cubic CABB
functional: r2SCAN
density: 4.83 g/cm^3
energy relative to the most stable decomposition products: -10 meV per atom
cohesive energy Ec: 2.76 eV/atom

CsAlO2 [Cmce]
functional: r2SCAN
density: 4.29 g/cm^3
energy relative to the most stable decomposition products: 34 meV per atom

lithium carbonate (Li2CO3) [Cm]
functional: r2SCAN
density: 2.19 g/cm^3
energy relative to the most stable decomposition products: 23 meV per atom
cohesive energy Ec: 5.22 eV/atom
measured: Li2CO3 (C2/c): density = 2.111 g/cm³ (given as specific gravity)

EuRe2Al4 [I4/mmm]
functional: r2SCAN
density: 8.99 g/cm^3
energy relative to the most stable decomposition products: 51 meV per atom
cohesive energy Ec: 4.86 eV/atom
total DOS at the Fermi energy: 0.39 per eV per atom

mercury(II) fluoride (HgF2) [Pnma]
functional: r2SCAN
density: 10.19 g/cm^3
energy relative to the most stable decomposition products: 9 meV per atom
cohesive energy Ec: 2.35 eV/atom
measured: HgF2 (Fm-3m): cohesive energy = 2.25 eV per atom (heats of formation)

ZnCo2MnO4 [Pmn2_1]
functional: r2SCAN+U+rVV10
density: 5.17 g/cm^3
energy relative to the most stable decomposition products: 29 meV per atom

Ti6Al2CO [Fm-3m]
functional: r2SCAN
density: 4.33 g/cm^3
cohesive energy Ec: 5.56 eV/atom
total DOS at the Fermi energy: 1.00 per eV per atom

ZrTi2O6 [P4_2/mnm]
functional: PBE
density: 4.57 g/cm^3
energy relative to the most stable decomposition products: 60 meV per atom
cohesive energy Ec: 7.06 eV/atom
measured: ZrTi2O6 (srilankite, Pbcn): density = 4.77 g/cm³

MnCu4Te2 [R-3m]
functional: r2SCAN+rVV10
density: 7.52 g/cm^3
energy relative to the most stable decomposition products: 149 meV per atom
cohesive energy Ec: 3.61 eV/atom
total DOS at the Fermi energy: 0.23 per eV per atom

BiCdO2Cl [I4mm]
functional: r2SCAN+rVV10
density: 7.31 g/cm^3
energy relative to the most stable decomposition products: 70 meV per atom
cohesive energy Ec: 3.51 eV/atom

NaYSi2O6 [P2_1/c]
functional: r2SCAN
density: 3.30 g/cm^3
energy relative to the most stable decomposition products: 5 meV per atom
cohesive energy Ec: 6.32 eV/atom

ZnCoGe2O6 [C2/c]
functional: r2SCAN+U
density: 5.43 g/cm^3
energy relative to the most stable decomposition products: 38 meV per atom

K5TlS3 [Imm2]
functional: r2SCAN+rVV10
density: 2.78 g/cm^3
energy relative to the most stable decomposition products: 37 meV per atom
cohesive energy Ec: 2.90 eV/atom

spinel MgRh2O4
functional: r2SCAN+U
density: 6.26 g/cm^3

dilithium molybdate (Li2MoO4) [P-1]
functional: PBEsol
density: 3.07 g/cm^3
measured: Li2MoO4 (R-3): density = 3.03 g/cm³ (single crystal)

Th3Se4 [I-43d]
functional: r2SCAN
density: 9.63 g/cm^3
cohesive energy Ec: 5.78 eV/atom
total DOS at the Fermi energy: 0.734 per eV per atom

SrMn2AsF3 [I-4m2]
functional: r2SCAN
density: 4.73 g/cm^3
cohesive energy Ec: 4.45 eV/atom

Li3RhSi [Cmcm]
functional: r2SCAN+rVV10
density: 3.51 g/cm^3
energy relative to the most stable decomposition products: 27 meV per atom
cohesive energy Ec: 3.54 eV/atom
total DOS at the Fermi energy: 0.28 per eV per atom

BaAlO(BO3) [P3]
functional: r2SCAN
density: 4.01 g/cm^3
energy relative to the most stable decomposition products: 66 meV per atom
cohesive energy Ec: 6.36 eV/atom

orthorhombic manganese phosphide
functional: r2SCAN
density: 5.78 g/cm^3
energy relative to the most stable decomposition products: -54 meV per atom
cohesive energy Ec: 3.87 eV/atom
total DOS at the Fermi energy: 0.47 per eV per atom
measured: density = 5.706 g/cm³ (X-ray)

scheelite-type CsTcO4 [I41/a]
functional: r2SCAN
density: 3.83 g/cm^3
energy relative to the most stable decomposition products: 5 meV per atom
cohesive energy Ec: 4.91 eV/atom

scandium monogermanide (ScGe) [Pm-3m]
functional: PBE
density: 5.01 g/cm^3
energy relative to the most stable decomposition products: 296 meV per atom
cohesive energy Ec: 4.46 eV/atom
total DOS at the Fermi energy: 1.33 per eV per atom

cubic trivanadium silicide
functional: PBE
density: 5.78 g/cm^3
energy relative to the most stable decomposition products: -74 meV per atom
cohesive energy Ec: 5.64 eV/atom
total DOS at the Fermi energy: 1.91 per eV per atom
measured: density = 5.7 g/cm³ (A15)

RbMo2Br4Cl3 [C2]
functional: r2SCAN+rVV10
density: 4.11 g/cm^3
cohesive energy Ec: 3.45 eV/atom